the gas-phase reaction ZrCl3(OtBu) → ZrCl3 + OtBu was studied in CCSD(T)//PBE0-D3(BJ) (remark: not checked against measurements), where its bond dissociation enthalpy at 298 K equals 509.2 kJ/mol. the gas-phase reaction Ni(CO)2 → Ni(CO) + CO was studied in ωB97M-V//PBE0-D3(BJ) (remark: this method missed its lab check), where its bond dissociation enthalpy at 298 K equals 165.7 kJ/mol, its Gibbs energy of reaction at 298 K and 1 bar equals 126 kJ/mol, its Gibbs energy of reaction at 500 K and 1 bar equals 99 kJ/mol and its Gibbs energy of reaction at 700 K and 1 bar equals 72 kJ/mol. Within CCSD(T)//PBE0-D3(BJ), the gas-phase reaction Zr(CF3)(NMe2)3 → Zr(NMe2)3 + CF3 (remark: not checked against measurements) is found to have a bond dissociation enthalpy at 298 K of 339.9 kJ/mol. the gas-phase reaction NHI2 → NI2 + H was studied in ωB97M-V//PBE0-D3(BJ) (remark: not checked against measurements), where its bond dissociation enthalpy at 298 K equals 364.7 kJ/mol, its Gibbs energy of reaction at 298 K and 1 bar equals 332 kJ/mol, its Gibbs energy of reaction at 500 K and 1 bar equals 308 kJ/mol and its Gibbs energy of reaction at 700 K and 1 bar equals 284 kJ/mol. the gas-phase reaction SiMe3(NEt2) → SiMe3 + NEt2 was studied in ωB97M-V//PBE0-D3(BJ) (remark: not checked against measurements), where its bond dissociation enthalpy at 298 K equals 399.6 kJ/mol, its Gibbs energy of reaction at 298 K and 1 bar equals 343 kJ/mol, its Gibbs energy of reaction at 500 K and 1 bar equals 304 kJ/mol and its Gibbs energy of reaction at 700 K and 1 bar equals 265 kJ/mol. the gas-phase reaction HfCl3(NEtMe) → HfCl3 + NEtMe was studied in CCSD(T)//PBE0-D3(BJ) (remark: not checked against measurements), where its bond dissociation enthalpy at 298 K equals 412.0 kJ/mol. the gas-phase reaction GaMe2(NEtMe) → GaMe2 + NEtMe was studied in ωB97M(2)//PBE0-D3(BJ) (remark: not checked against measurements), where its bond dissociation enthalpy at 298 K equals 342.2 kJ/mol. the gas-phase reaction YCl3(NH2Me) → YCl3 + MeNH2 was studied in ωB97M(2)//PBE0-D3(BJ) (remark: not checked against measurements), where its bond dissociation enthalpy at 298 K equals 157.4 kJ/mol. Within PBE0-D3(BJ), the gas-phase reaction GeCl2(NHMe2) → GeCl2 + HNMe2 (remark: not checked against measurements) is found to have a bond dissociation enthalpy at 298 K of 113.7 kJ/mol and a reaction entropy at 298 K and 1 bar of 166 J/(mol K). Within PBE0-D3(BJ), the gas-phase reaction NbPhF4 → NbF4 + Ph (remark: not checked against measurements) is found to have a bond dissociation enthalpy at 298 K of 267.5 kJ/mol and a reaction entropy at 298 K and 1 bar of 189 J/(mol K). the gas-phase reaction SbCl2(OtBu) → SbCl2 + OtBu was studied in ωB97M(2)//PBE0-D3(BJ) (remark: not checked against measurements), where its bond dissociation enthalpy at 298 K equals 313.4 kJ/mol. the gas-phase reaction BF2(OH) → BF2 + OH was studied in CCSD(T)//PBE0-D3(BJ) (remark: not checked against measurements), where its bond dissociation enthalpy at 298 K equals 628.1 kJ/mol. Within ωB97M(2)//PBE0-D3(BJ), the gas-phase reaction ZrF2Cl2 → ZrF2Cl + Cl (remark: not checked against measurements) is found to have a bond dissociation enthalpy at 298 K of 484.5 kJ/mol. the gas-phase reaction Si(NC4H8)(OMe)3 → Si(OMe)3 + NC4H8 (NC4H8: pyrrolidino) was studied in ωB97M(2)//PBE0-D3(BJ) (remark: not checked against measurements), where its bond dissociation enthalpy at 298 K equals 429.0 kJ/mol. the gas-phase reaction BCl2(OEt) → BCl(OEt) + Cl was studied in PBE0-D3(BJ) (remark: not checked against measurements), where its bond dissociation enthalpy at 298 K equals 494.8 kJ/mol and its reaction entropy at 298 K and 1 bar equals 146 J/(mol K). Within r2SCAN-D4//PBE0-D3(BJ), the gas-phase reaction NbO(OMe)3 → NbO(OMe)2 + OMe (remark: not checked against measurements) is found to have a bond dissociation enthalpy at 298 K of 434.5 kJ/mol. the gas-phase reaction B(NH2)(NMe2)2 → B(NMe2)2 + NH2 was studied in CCSD(T)//PBE0-D3(BJ) (remark: not checked against measurements), where its bond dissociation enthalpy at 298 K equals 509.2 kJ/mol. Within r2SCAN-D4//PBE0-D3(BJ), the gas-phase reaction Ga(NMe2)(OH)2 → Ga(NMe2)(OH) + OH (remark: not checked against measurements) is found to have a bond dissociation enthalpy at 298 K of 410.8 kJ/mol. the gas-phase reaction Pb(OEt)4 → Pb(OEt)3 + OEt was studied in ωB97M(2)//PBE0-D3(BJ) (remark: not checked against measurements), where its bond dissociation enthalpy at 298 K equals 201.8 kJ/mol. the gas-phase reaction TiCl4(py) → TiCl4 + pyridine (py: pyridine) was studied in ωB97M(2)//PBE0-D3(BJ) (remark: not checked against measurements), where its bond dissociation enthalpy at 298 K equals 65.9 kJ/mol. the gas-phase reaction Hf(MeCp)2Me(OMe) → Hf(MeCp)Me(OMe) + MeCp was studied in PBE0-D3(BJ) (remark: not checked against measurements), where its bond dissociation enthalpy at 298 K equals 377.5 kJ/mol and its reaction entropy at 298 K and 1 bar equals 240 J/(mol K). Within CCSD(T)//PBE0-D3(BJ), the gas-phase reaction CrBr3 → CrBr2 + Br (remark: the program warned about an electronic state) is found to have a bond dissociation enthalpy at 298 K of 186.9 kJ/mol. the gas-phase reaction GaCl3(AsH3) → GaCl3 + AsH3 was studied in CCSD(T)//PBE0-D3(BJ), where its bond dissociation enthalpy at 298 K equals 49.6 kJ/mol. the gas-phase reaction V(iPr)Cl3 → VCl3 + iPr was studied in PBE0-D3(BJ), where its bond dissociation enthalpy at 298 K equals 153.1 kJ/mol and its reaction entropy at 298 K and 1 bar equals 186 J/(mol K). Within ωB97M-V//PBE0-D3(BJ), the gas-phase reaction MgCpPh → MgCp + Ph (remark: not checked against measurements) is found to have a bond dissociation enthalpy at 298 K of 320.4 kJ/mol, a Gibbs energy of reaction at 298 K and 1 bar of 277 kJ/mol, a Gibbs energy of reaction at 500 K and 1 bar of 245 kJ/mol and a Gibbs energy of reaction at 700 K and 1 bar of 213 kJ/mol. the gas-phase reaction TaCl4(acac) → TaCl4 + acac (acac: acetylacetonato) was studied in ωB97M(2)//PBE0-D3(BJ) (remark: not checked against measurements), where its bond dissociation enthalpy at 298 K equals 420.8 kJ/mol. Within CCSD(T)//PBE0-D3(BJ), the gas-phase reaction Te(NMe2)2 → Te(NMe2) + NMe2 (remark: not checked against measurements) is found to have a bond dissociation enthalpy at 298 K of 184.4 kJ/mol. the gas-phase reaction SeMe(NH2) → SeMe + NH2 was studied in r2SCAN-D4//PBE0-D3(BJ) (remark: not checked against measurements), where its bond dissociation enthalpy at 298 K equals 225.6 kJ/mol. the gas-phase reaction Zr(vinyl)(NMe2)3 → Zr(NMe2)3 + vinyl was studied in r2SCAN-D4//PBE0-D3(BJ) (remark: not checked against measurements), where its bond dissociation enthalpy at 298 K equals 321.3 kJ/mol. the gas-phase reaction SiCl3(OAc) → SiCl3 + OAc was studied in ωB97M-V//PBE0-D3(BJ) (remark: not checked against measurements), where its bond dissociation enthalpy at 298 K equals 495.1 kJ/mol, its Gibbs energy of reaction at 298 K and 1 bar equals 438 kJ/mol, its Gibbs energy of reaction at 500 K and 1 bar equals 398 kJ/mol and its Gibbs energy of reaction at 700 K and 1 bar equals 358 kJ/mol. the gas-phase reaction SnH3(NCO) → SnH3 + NCO was studied in CCSD(T)//PBE0-D3(BJ) (remark: not checked against measurements), where its bond dissociation enthalpy at 298 K equals 379.7 kJ/mol. the gas-phase reaction MgCp(NCO) → MgCp + NCO was studied in ωB97M-V//PBE0-D3(BJ) (remark: not checked against measurements), where its bond dissociation enthalpy at 298 K equals 478.1 kJ/mol, its Gibbs energy of reaction at 298 K and 1 bar equals 431 kJ/mol, its Gibbs energy of reaction at 500 K and 1 bar equals 398 kJ/mol and its Gibbs energy of reaction at 700 K and 1 bar equals 364 kJ/mol.